According to r2SCAN, orthorhombic Pt4NiGa (Cmmm) (ferromagnetic configuration) has a density of states within about 0.4 eV of the Fermi level of 0.616 states/eV per atom, a spin polarisation near the Fermi level of -25.77 % and a largest spin moment on one atom of 0.859 μB.